## 1T-platinum diselenide [P3̄m1, #164], +1.5% shear strain between [11-20] and [0001]
HSE06+D3(BJ) results
remark: doubtful: it relaxed to a cell whose proportions differ from the given one's by over 8%
computed VBM–CBM gap: 0.00 eV
expt.: PtSe2 (1T, P-3m1): band gap 0.62 eV (film, bilayer, scanning tunneling spectroscopy)

## Heusler ScCu2In [Fm-3m], +1% biaxial strain in the (001) plane
r²SCAN results
theoretical density: 7.338 g cm⁻³
average nearest-neighbor distance: 2.763 Å
minimum first-shell coordination distance d_min of In: 2.763 Å
maximum first-shell bond length around indium: 2.763 Å
ε_zz (z normal to the (001) plane): -1.121 %

## CsYS₂ [R3̄m, #166]
PET-OMAD-S (machine-learned potential) results
mean atomic volume: 27.9 Å³ per atom

## Sn₂Se₃ (tin sesquiselenide) [R3̄m, #166], on the lattice of Sn2Te3
r²SCAN+rVV10 results
lowest optical-branch frequency at the BZ center (negative for an imaginary mode): 42.19 cm-1